DFT results

crystal & system & theory & remark & result \\
\hline
the product complex of the gas-phase silylation Ir(C2H4)2Cp + SiH4 → Ir(C2H4)2(SiH3) + CpH & singlet & ωB97X-D3(BJ) & - & Ir–C separation for the bond that undergoes scission in the reaction 2.15 angstrom; Ir–C Mayer BO (bond cleaved in the reaction) 2.21; H–Si separation for the bond that undergoes scission in the reaction 2.64 angstrom; H–Si Mayer BO (bond cleaved in the reaction) 0.00; Ir-Si internuclear distance for the bond formed in going from reactants to products 2.38 angstrom; Mayer bond order of the Ir–Si bond formed in the reaction 0.84 \\
amorphous In-Ga-Zn oxide (In:Ga:Zn = 1:3:2) & O atom (bonded to 2 In and 1 Zn at 2.05 to 2.22 Å), defect-free, quenched sample 7 & r²SCAN & such values missed their lab check; a learned potential made the glass & C_Q(¹⁷O) 5.32 MHz; quadrupolar asymmetry parameter ηQ 0.59 \\
baddeleyite-type HfO₂ & Se(O), 3-coordinate O site, mean O–Hf bond length 2.08 Å, spin-only moments 1 μB (charge +1) and 0 μB (charge 0) & HSE06 & it has rearranged away from the named sites; one charge is never the lowest (negative U); such values missed their lab check & Franck–Condon shift dFC in charge state +1, from the geometry of charge state 0 1.01 eV; Huang–Rhys S of the final charge state +1 after a vertical transition at the geometry of charge state 0 32; ħΩ (charge +1, +1/0 configuration coordinate) 25 meV; Franck–Condon shift dFC in charge state 0, from the geometry of charge state +1 1.25 eV; Huang–Rhys S of the final charge state 0 after a vertical transition at the geometry of charge state +1 38; ħΩ (charge 0, +1/0 configuration coordinate) 28 meV \\
clean Si(001)-2×1 & band of the Si-H stretch of SiH bonded to Ge and two Si (one mode per cell) at the reacting site after the step SiH2Cl2(g) → SiHCl2* + H* (at the two atoms of one dimer (bare Si and bare Ge)), 2.4 nm² cell & PBEsol & not checked against measurements; the product may have lower forms; rough, from few k-points & in-plane IR intensity per cell (x + y) 8.0 km/mol \\
gas-phase DEA pathway of SiH(NH₂)₃ with SiH(NH₂)₂⁻ as the ionic fragment and NH₂ as the neutral fragment & - & PBE0-D3(BJ)//ωB97X-D3(BJ) & not checked against measurements & thermochemical threshold Eth(0 K) 3.86 eV \\
amorphous indium gallium zinc oxide with an atomic ratio of In:Ga:Zn = 5:1:6 & O atom (neighbours In at 2.05 Å (which has 5 O), In at 2.15 Å (5 O), In at 2.31 Å (6 O), In at 2.54 Å (6 O); 2.59 Å from the defect) at an O vacancy (charge +2; the missing O was bonded to 3 In and 1 Zn; nearest metals In at 2.4 Å, In at 2.5 Å, Zn at 2.7 Å, In at 2.9 Å and Zn at 3.1 Å) & LAK ΔSCF on r²SCAN geometries & not checked against measurements; a learned potential made the glass; without the cell's charged background, about 0.2 eV higher per unit of positive charge & O 1s XPS binding energy shift vs. the mean over O atoms in the defect-free film 0.50 eV \\
gaseous SiF3 & name: silicon trifluoride & binary-encounter-Bethe (BEB) theory on Hartree-Fock orbitals with an ωB97M-V threshold & not checked against measurements; may be wrong, to judge by measurements & energy of the electron-impact ionisation cross-section maximum 113 eV \\
AsO + O⁺ + 2e⁻ channel in the electron ionization of gas-phase AsO₂ & - & CCSD(T)//ωB97X-D3(BJ) & not checked against measurements & thermochemical threshold Eth(0 K) 17.13 eV \\
decomposition of surface-bound Al(CH₃)₃Br to surface-bound Al(CH₃)₂Br and CH₃ on aluminum-terminated Al₃Ta(110) & - & r²SCAN+rVV10//rev-vdW-DF2 & the same calculation in rev-vdW-DF2 missed its lab check & activation barrier relative to the adsorbed reactant 0.44 eV \\
a-In-Zn-O (cation ratio In:Zn = 5:1) & O atom (bonded to 2 In and 2 Zn; 3.85 Å from the defect) at interstitial H (charge -1; as H on metal; nearest metals In at 1.9 Å, In at 2.0 Å, In at 2.2 Å, In at 3.2 Å and Zn at 3.3 Å) & HSE06 on r²SCAN geometries & such values missed their lab check; a learned potential made the glass; usually not the lowest form at this charge; the sign means little, as η is near 1 & C_Q(¹⁷O) -2.73 MHz \\
amorphous Si₃N₄ surface with 4.3 NH₂ nm⁻² and 4.3 NH nm⁻² & reaction N-H* + Ru(tmm)(CO)3 → N-Ru(CO)3(tmm·H)* (Ru(tmm)(CO)3 = tricarbonyl(trimethylenemethane)ruthenium) at a full inhibitor layer of CF3COOH (bound by CF3COOH + NH2* → C2O2F3* + NH3; 3.4 per nm²), in-plane cell area 1.16 nm² & HSE06-D3(BJ)//r²SCAN+rVV10 & not checked against measurements; from a constrained structure, not a true saddle; its edge-sharing tetrahedra may be unusually reactive; one patch of a glass that a learned potential made; the slab has a lower form; the true top may be higher & transition-state level, with the zero of energy at the separated reactants 1.91 eV; activation energy from the adsorbed state 2.34 eV; transition-state destabilization by the inhibitor (positive if raised), inhibited minus uninhibited surface at their respective best sites 1.55 eV \\
Si-N hydrolysis of Si(OSiH₃)(NH₂)₂-NHSiH₃ (SiON cluster model) by H2O(l) & associative route in pure H₂O, 3 explicit waters in addition to the reactants & ωB97M-V/SMD//B3LYP-D4 & this method missed its lab check & IM3 adduct electronic energy (vs. free reactants) -46.7 kJ/mol; electronic energy ΔE of transition state 4 (Si–N bond rupture) referenced to the free reactants -36.9 kJ/mol; electronic energy ΔE of the product complex referenced to the free reactants -97.4 kJ/mol \\